Computed values

compound, space group, functional, E_f [eV per atom]
monoclinic AlGaNP, "Cc, monoclinic", TM, -0.6
cubic RuSr₂H₆, "Fm-3m, cubic", GGA-PBEsol, -0.6